compound; symmetry; case; method; energy relative to the unstrained cell [meV/atom]; uniaxial stress, positive in tension [GPa]
calcium metagermanate perovskite; Pnma; uniaxially strained by +1% along [001]; rigid-ion Morse (force field); 1.010; 3.085